DFT results

[r2SCAN] Ti at the Σ3 (112)[1-10] symmetric tilt grain boundary (coherent twin) in bcc W, 1.36 solute atoms per nm² (remark: this method missed its lab check; the solute's site lies off the boundary plane): E_seg at the most stable site (reference: most stable site in bulk W, negative = bound) = 0.15 eV